Simulation summary

Y4MgSe7 (Cm) was studied in r²SCAN + spin-orbit coupling, where its r2SCAN gap with the coupling equals 0.96 eV.

La6NiSn2 (P-62m, No. 189) was studied in r²SCAN, where its nearest neighbours (La–Ni) equals 2.94 Å and its nearest neighbours (La–Sn) equals 3.39 Å.

Na2BeTe2 (Ibam, No. 72) was studied in r²SCAN+rVV10, where its quadrupole coupling size (Be) equals 0.057 MHz, its highest NQR line (Be) equals 0.031 MHz, its field gradient Vzz (Te) equals -17.6 ×10²¹ V/m² and its field gradient's asymmetry (Te) equals 0.00.

Within r²SCAN+rVV10, C26H10N4S4 (P-1, No. 2) is found to have an electrons per atom (filled shells, S 3p) of 3.8 and a band centre from the valence band top (filled shells, S 3p) of -3.85 eV.

Rb4KTl3Cl8 (R-3m) was studied in r²SCAN+rVV10, where its electrons per atom (filled shells, Rb 4p) equals 6.0, its band centre from the valence band top (filled shells, Rb 4p) equals -9.07 eV, its electrons per atom (filled shells, K 3p) equals 6.0, its band centre from the valence band top (filled shells, K 3p) equals -11.79 eV, its electrons per atom (filled shells, Tl 6s) equals 1.9 and its band centre from the valence band top (filled shells, Tl 6s) equals -2.87 eV.

LaPtAl2 (Cmcm, No. 63) was studied in r²SCAN, where its permittivity at 633 nm (ε1) equals -2.4 and its permittivity at 633 nm (ε2) equals 21.

La2MgPd3Sb4 (P-4m2) was studied in r²SCAN, where its reflectance (450 nm) equals 49 %, its reflectance (550 nm) equals 47 %, its reflectance (633 nm) equals 47 % and its reflectance (650 nm) equals 47 %.

V2Te2O9 (Fdd2, No. 43) was studied in r²SCAN, where its gap slope with pressure equals -50.1 meV/GPa, its calculated gap slope with log volume equals 1.96 eV, its calculated least direct gap slope with log volume equals 1.96 eV and its hydrostatic bulk modulus equals 39.1 GPa.

Within r²SCAN, Ti4CuZn5 (P4/mmm, No. 123) is found to have a log moment slope with log volume of 0.83 and a hydrostatic bulk modulus of 118 GPa.

Mg2Au (P-62m, No. 189) was studied in r²SCAN (remark: metallic, and in good metals electrons carry most of the heat), where its bulk over shear modulus equals 2.99, its longitudinal sound speed equals 3.74 km/s, its transverse sound speed equals 1.80 km/s, its mean sound speed equals 2.02 km/s, its Debye temperature equals 224 K and its minimum lattice thermal conductivity equals 0.56 W/(m K).

Zn3V2TeO10 (P2_1/c, No. 14) was studied in HSE, where its calculated band gap equals 4.3 eV. In experiments on Zn3V2TeO10 (phase not stated), the band gap is 2.96 eV (monoclinic).

BaMgGaSn2 (I-4m2, No. 119) was studied in r²SCAN, where its elastic constant (C11) equals 53.5 GPa, its elastic constant (C12) equals 29.5 GPa, its elastic constant (C13) equals 36.6 GPa, its elastic constant (C33) equals 54.3 GPa, its elastic constant (C44) equals 10.1 GPa and its elastic constant (C66) equals 19.5 GPa.

Within r²SCAN+rVV10, BePH3 (C2, No. 5) is found to have an energy above hull of 51 meV/atom, a cohesive energy of 2.99 eV/atom and a density of 1.11 g/cm³.

CsK2IrO2 (Pnnm, No. 58) was studied in HSE, where its calculated least direct gap equals 2.58 eV.

Within r²SCAN+U, Bi2NiScO6 (Pc, No. 7) is found to have a largest spin moment within a sphere of 1.70 μB, a mean spin splitting in the top 1 eV of filled states of 0.037 eV, a mean spin splitting in the bottom 1 eV of empty states of 0.029 eV and a best other order less best altermagnet of 4.7 meV per magnetic atom.

BaPdZnSb2 (P4/nmm, No. 129) was studied in r²SCAN+rVV10, where its mean Bader basin volume (Ba) equals 26.5 Å³, its mean Bader basin volume (Pd) equals 22.1 Å³, its mean Bader basin volume (Zn) equals 18.0 Å³ and its mean Bader basin volume (Sb) equals 28.8 Å³.

Nb6MnGa (Pm-3, No. 200) was studied in r²SCAN, where its electrons per atom (filled shells, Ga 4p) equals 2.4 and its band centre from the Fermi level (filled shells, Ga 4p) equals -2.77 eV.

Within r²SCAN, CaPd4Ag2 (I4/mmm, No. 139) is found to have an interband ε2 (3 eV) of 12 and an interband ε2 (5 eV) of 4.8.

HgGa2O4 (Fd-3m, No. 227) was studied in r²SCAN, where its mean Bader charge (Hg) equals 1.03 e, its mean Bader charge (Ga) equals 1.98 e and its mean Bader charge (O) equals -1.25 e.

Within r²SCAN, Y3Mg3PtCuAl (P-6, No. 174) is found to have an energy of formation of -0.5 eV per atom.

YPt2Ga3 (C2/m) was studied in r²SCAN, where its states at the Fermi level equals 0.41 per eV per atom.

Al2Se2IBr (Cm, No. 8) was studied in r²SCAN+rVV10 shifted to the HSE06 gap, where its refractive index at 589 nm (at 53° from a) equals 2.09, its refractive index at 589 nm (along b) equals 2.17 and its refractive index at 589 nm (at 28° from c) equals 2.23.

Within r²SCAN, 99Ru Mössbauer spectroscopy of Ta14NbRu (Cmmm, No. 65) is found to have an isomer shift against Ru metal (Ru) of 0.01 mm/s, a quadrupole coupling (Ru) of -0.13 mm/s, a field gradient Vzz (Ru) of -1.71 ×10²¹ V/m² and a field gradient's asymmetry (Ru) of 0.64.

Within r²SCAN+rVV10, Y3PdTe2 (C2/m, No. 12) is found to have a plasma frequency of 2.00 eV, a rms Fermi velocity of 2.74 ×10⁵ m/s, a resistivity times mean free path of 36.4 ×10⁻¹⁶ Ω m², a lowest plasma frequency of 1.84 eV, a highest plasma frequency of 2.15 eV and a resistivity times mean free path along best axis of 32.8 ×10⁻¹⁶ Ω m².